Simulation summary

Calculations on the NiAs-type PtSn (11-20) surface (space group P63/mmc) (6.2 Å film) with GGA-PBEsol yield a DOS within ~0.2 eV of E_F of 0.417 states/eV per atom. With optB88-vdW, we obtain for the (110) surface of MnFePdNi (space group P4mm) (7.6 Å film) a DOS within ~0.2 eV of E_F of 0.718 states/eV per atom, an electron spin polarization in an energy window around E_F of -50.18 % and a maximum local spin moment of 4.146 μ_B. With rev-vdW-DF2, we obtain for the (001) surface of rock-salt ZrN (space group Fm-3m) (9.1 Å film) a DOS within ~0.2 eV of E_F of 0.466 states/eV per atom. Calculations on a sheet of InGaS2 (space group P-3m1) (3 layers) with PBE+D3(BJ) (remark: doubtful) yield an ionization potential of 5.84 eV. With LAK, we obtain for BaNCSCl (space group P21/m) (remark: doubtful: it includes the strain energy of another functional's geometry) an E_form of -1.40 eV per atom. With LDA, we obtain for zirconium germanate (ZrGeO4) (space group Cmmm) an ε_∞ (isotropic average) of 4.872 and a long-wavelength refractive index n_∞ averaged over polarisation directions of 2.207. With optB86b-vdW, we obtain for a two-dimensional structure of TaW3S8 (space group Cm) (1 layer) a DOS within ~0.2 eV of E_F of 0.309 states/eV per atom. With GGA-PBEsol, we obtain for a neutral Ba vacancy in Ba2CuO2Br (space group R-3m) (24-atom cell) a mean radial displacement of the defect's first coordination shell (positive outward) of 0.402 Å and a largest host-atom relaxation distance of 0.402 Å. Calculations on substitutional Br on the S site (site 2 of 4) in Mo3ReS4Se4 (space group Pm) (12.5% Br) with PBE+D3(BJ) yield an a of 5.529 Å, a unit-cell edge length b of 3.208 Å, a lattice parameter c of 12.87 Å, an average nearest-neighbor distance at the 3-coordinate dopant site of 2.822 Å and a ΔV_atom/V_atom of 3.501 %. With HSE, we obtain for the (110) surface of zinc-blende SiGe (space group F-43m) (7.9 Å film, hydrogen-capped) a conduction band minimum below the vacuum level of 3.06 eV. Calculations on a neutral single vacancy in ruthenium (Ru) (36-atom cell, from the pure elements) with GFN1-xTB (tight binding) yield an E_form of 0.82 eV. With LDA, we obtain for a sheet of TlGaSeTe (space group R3m) (3 layers) (remark: doubtful) a work function of 4.74 eV.